Computed values

formula  symmetry  functional  ρλ figure of merit along the worst transport axis [×10⁻¹⁶ Ω m²]
magnesium copper gold antimonide Mg2CuAuSb2  Pm, #6  r2SCAN  112
Y3SiS2  Immm, #71  r2SCAN  26.1